Formula; Symmetry; Theory; Energy of formation [eV/atom]
Hf3MoCo2Ge3 (hafnium molybdenum cobalt germanide); No. 38; SevenNet-0 (machine-learned potential); -0.64